Crystal & Space group & Case & Functional & Calculated bandgap energy [eV] & lab value \\
\hline
CoCrO$_{6}$Y$_{2}$ & R-3 & - & DFT-PBEsol & 0.50 & - \\
Mg4TiSnO8 & P-1 & -0.5% biaxial strain in the (001) plane & hybrid DFT (HSE06) & 4.32 & - \\
Ba$_{2}$Bi$_{2}$Sn & Ibam & - & DFT (r2SCAN) & 0.00 & - \\
C$_{8}$H$_{10}$N$_{2}$O$_{6}$ & P1 & under uniaxial strain of -2.4% in the [100] direction & M11 & 9.78 & - \\
ZnHgSe2 & P-4m2 & - & r2SCAN50 & 3.32 & - \\
O$_{8}$Pt$_{3}$ & R-3 & ε$_{biax}$ = +2% in the (0001) plane & DFT-PBEsol & 0.00 & - \\
BaFSbTe$_{2}$ & C2/m & - & LAK & 0.55 & - \\
F$_{6}$Fr$_{2}$Ni & Fm-3m & ε$_{biax}$ = +1.5% in the (001) plane & DSH & 8.25 & - \\
AuP$_{2}$Si$_{4}$ & C2/m & - & hybrid DFT (HSE06) & 0.00 & - \\
IrTa$_{2}$ & I4/mmm & under uniaxial strain of -2% in the [001] direction & DFT (LDA) & 0.00 & - \\
Hf4InC3 & P63/mmc & - & hybrid DFT (HSE06) & 0.00 & - \\
C$_{12}$H$_{16}$CdN$_{2}$S$_{8}$ & C2/m & - & HSE06+D3(BJ) & 2.33 & - \\
Ti2WAl2 & C2/m & - & rSCAN & 0.00 & - \\
C$_{4}$Hf$_{5}$O & Immm & - & hybrid DFT (HSE06) & 0.00 & - \\
O$_{3}$W & R-3c & lattice parameters set to IrO$_{3}$ values & evGW0@r2SCAN & 2.61 & unstrained O3W (phase not stated): band gap 2.6 eV (direct) \\
C$_{2}$H$_{8}$CdI$_{2}$N$_{4}$O$_{2}$ & P2$_{1}$/c & - & DD-RSH-CAM & 5.51 & - \\
ZrCuGe & P4/nmm & - & BLYP & 0.00 & - \\
CuInS$_{3}$Sn & Ama2 & - & hybrid DFT (HSE06) & 1.52 & - \\
Cd$_{2}$Se$_{3}$Te$_{2}$Zn$_{3}$ & R3m & under 1.5 GPa pressure & GW (G₀W₀@r2SCAN) & 1.04 & - \\
Cu$_{3}$Mo$_{4}$ & Fmmm & under uniaxial strain of +2.4% in the [001] direction & hybrid DFT (HSE06) & 0.00 & - \\
TiRuCu & I4mm & - & hybrid DFT (HSE06) & 0.00 & - \\
CdGeO$_{6}$Te & P312 & - & hybrid DFT (HSE06) & 3.74 & - \\
AsGa$_{3}$P$_{4}$Sb$_{2}$ & R3m & - & mBEEF & 0.00 & - \\
C4H5BrIN3 & P-1 & - & HSE06+D3 & 3.03 & - \\
Co$_{2}$RuSi$_{2}$ & R3m & - & hybrid DFT (HSE06) & 0.00 & - \\
GeIr$_{2}$Si$_{3}$Ti$_{4}$ & Amm2 & - & LAK & 0.00 & - \\
delafossite AgGaO$_{2}$ & R-3m & under uniaxial strain of +1.6% in the [0001] direction & DFT-PBEsol & 0.55 & unstrained AgGaO2 (α, delafossite, R-3m): band gap 2.38 eV \\
ordered AlSe$_{0.75}$S$_{0.25}$ & P3m1 & - & r2SCAN+D3(BJ) & 1.59 & - \\
Au$_{4}$GeZn$_{4}$ & I4/mmm & lattice parameters set to Au$_{4}$Ag$_{4}$Ge values & hybrid DFT (HSE06) & 0.00 & - \\
CIn$_{2}$Ta$_{2}$ & R-3m & - & HSEsol & 0.00 & - \\
CO$_{2}$ & P4$_{2}$/mnm & under 4 GPa pressure & DSH & 11.64 & - \\
MoSe$_{4}$Ta$_{2}$Te$_{2}$ & P3m1 & ε$_{biax}$ = +4.5% in the (0001) plane & MVS & 0.00 & - \\